First-principles data

## trigonal HfN₄Zr₃ (P3̄m1), (101̄0) surface plane
r2SCAN results
E_surf: 2.14 J m-2

## orthorhombic B₂FeW₂ (Immm), (011) surface plane
r2SCAN results
E_surf: 3.76 J m-2